Simulation summary

We ran binary-encounter-Bethe (BEB) theory on Hartree-Fock orbitals with an ωB97M-V threshold on gaseous Al(OAc)3 (name: tris(acetato)aluminium) (remark: not checked against measurements) and found that its total electron impact ionisation cross-section at 12 eV is 0.113 Å², its total electron impact ionisation cross-section at 15 eV is 0.972 Å², its total electron impact ionisation cross-section at 20 eV is 4.61 Å², its total electron impact ionisation cross-section at 30 eV is 11.8 Å², its total electron impact ionisation cross-section at 50 eV is 19.0 Å² and its total electron impact ionisation cross-section at 70 eV is 21.4 Å².

We ran binary-encounter-Bethe (BEB) theory on Hartree-Fock orbitals with an ωB97M-V threshold on gaseous CdBr2 (name: cadmium dibromide) (remark: not checked against measurements) and found that its total electron impact ionisation cross-section at 12 eV is 0.538 Å², its total electron impact ionisation cross-section at 15 eV is 2.66 Å², its total electron impact ionisation cross-section at 20 eV is 5.55 Å², its total electron impact ionisation cross-section at 30 eV is 9.00 Å², its total electron impact ionisation cross-section at 50 eV is 11.6 Å² and its total electron impact ionisation cross-section at 70 eV is 11.9 Å².

We ran binary-encounter-Bethe (BEB) theory on Hartree-Fock orbitals with an ωB97M-V threshold on gaseous RuF2(OH) (name: difluoro(hydroxo)ruthenium) (remark: not checked against measurements; Hartree-Fock's electronic state may differ from DFT's) and found that its total electron impact ionisation cross-section at 12 eV is 0.115 Å², its total electron impact ionisation cross-section at 15 eV is 0.405 Å², its total electron impact ionisation cross-section at 20 eV is 1.54 Å², its total electron impact ionisation cross-section at 30 eV is 4.01 Å², its total electron impact ionisation cross-section at 50 eV is 6.50 Å² and its total electron impact ionisation cross-section at 70 eV is 7.49 Å².

We ran binary-encounter-Bethe (BEB) theory on Hartree-Fock orbitals with an ωB97M-V threshold on gaseous B(CH2SiMe3)Cl2 (name: dichloro(trimethylsilylmethyl)borane) (remark: not checked against measurements) and found that its total electron impact ionisation cross-section at 12 eV is 0.228 Å², its total electron impact ionisation cross-section at 15 eV is 2.02 Å², its total electron impact ionisation cross-section at 20 eV is 7.19 Å², its total electron impact ionisation cross-section at 30 eV is 14.6 Å², its total electron impact ionisation cross-section at 50 eV is 20.6 Å² and its total electron impact ionisation cross-section at 70 eV is 21.7 Å².